First-principles data

Within PBEsol, a (110)-oriented slab of Fe2MnNi2Pd (≈7-Å-thick layer) is found to have a net magnetization of 1.9 Bohr magnetons per atom.